First-principles data

Formula & System & Functional & Remark & Work function [eV] & Change in work function from the unmodified surface [eV] \\
\hline
initially bare Rh(111), after adsorbing 16.1 F per nm² & 0.75 nm² cell & rev-vdW-DF2//r²SCAN+rVV10 & a rebuilt layer, which a real surface needn't reach; r2SCAN+rVV10 missed its lab check on level shifts; r2SCAN+rVV10's magnetism here may be an artefact & 7.39 & 1.95 \\